DFT results

| crystal | space group | system | functional | result |
|---|---|---|---|---|
| MnRh₄NiGa₂ | P4/mmm, no. 123 | - | GGA-PBEsol | electronic density of states near the Fermi level (within about 0.4 eV) 0.814 states/eV per atom; spin polarization near the Fermi level -0.74 %; largest local magnetic moment (spin contribution) 3.485 μ_B |
| CaRuRhC₂ | I4̄m2, no. 119 | Ag at the Ru position, site fraction 1/5 | r²SCAN | electronic density of states near the Fermi level (within about 0.4 eV) 0.291 states/eV per atom |